alpha-quartz silica [#154], aluminum atom occupying a silicon lattice site neighboring an arsenic atom occupying a silicon lattice site (AlSi–AsSi), charge -1, spin 1/2, about C1 symmetry, nucleus: Al with 4 O at 1.72 to 1.75 Å, part of the defect, 3.15 Å from the atom with the most spin by DFT-HSE06 (remark: this charge is never the stable one) => quadrupole coupling eQVzz/h of ²⁷Al 3.51 MHz, field-gradient asymmetry η 0.70, net spin on the atom (in its Voronoi cell) 0.001 electrons
alpha-alumina, carbon atom occupying an oxygen lattice site (CO), charge -1, spin 1/2, about C2 symmetry, nucleus: Al with 5 O at 1.87 to 2.10 Å and 1 C at 1.96 Å, 1.96 Å from the atom with the most spin, mean of 2 alike by DFT-HSE06 => quadrupole coupling eQVzz/h of ²⁷Al -11.8 MHz, field-gradient asymmetry η 0.09, net spin on the atom (in its Voronoi cell) 0.031 electrons, net s spin on the atom (in its PAW sphere) 0.007 electrons, net p spin on the atom (in its PAW sphere) 0.010 electrons, net d spin on the atom (in its PAW sphere) 0.006 electrons
wurtzite aluminum nitride, native nitrogen interstitial (N$_\text{i}$), charge 0, spin 1/2, about Cs symmetry, nucleus: Al with 4 N at 1.87 to 1.90 Å, 4.44 Å from the atom with the most spin, mean of 2 alike by r2SCAN on HSE06 geometries => quadrupole coupling eQVzz/h of ²⁷Al 2.34 MHz, net spin on the atom (in its Voronoi cell) 0.002 electrons
monoclinic ZrO2 [P21/c], Al on Zr's site, charge 0, spin 1/2, about C1 symmetry, nucleus: Al with 6 O at 1.86 to 2.11 Å, part of the defect, 2.11 Å from the atom with the most spin by DFT-HSE06 (remark: a lower, rearranged state exists) => quadrupole coupling eQVzz/h of ²⁷Al 6.42 MHz, field-gradient asymmetry η 0.61, net spin on the atom (in its Voronoi cell) -0.007 electrons, net s spin on the atom (in its PAW sphere) -0.002 electrons, net p spin on the atom (in its PAW sphere) -0.003 electrons, net d spin on the atom (in its PAW sphere) -0.001 electrons
hexagonal lanthanum oxide [#164], aluminum atom occupying a lanthanum lattice site (AlLa), charge -1, spin 1/2, about Cs symmetry, nucleus: Al with 4 O at 1.79 to 1.81 Å, part of the defect, 3.92 Å from the atom with the most spin by DFT-HSE06 (remark: the cell is far too small for this state) => quadrupole coupling eQVzz/h of ²⁷Al 8.77 MHz, field-gradient asymmetry η 0.02, net spin on the atom (in its Voronoi cell) 0.004 electrons, net s spin on the atom (in its PAW sphere) 0.002 electrons, net p spin on the atom (in its PAW sphere) 0.001 electrons, net d spin on the atom (in its PAW sphere) 0.001 electrons
monoclinic HfO2 [P21/c], Al on Hf's site next to interstitial H, charge +1, spin 1/2, about C1 symmetry, nucleus: Al with 6 O at 1.87 to 2.18 Å, part of the defect, 2.93 Å from the atom with the most spin by PBEsol on HSE06 geometries (remark: a lower, rearranged state exists) => quadrupole coupling eQVzz/h of ²⁷Al 6.66 MHz, net spin on the atom (in its Voronoi cell) -0.002 electrons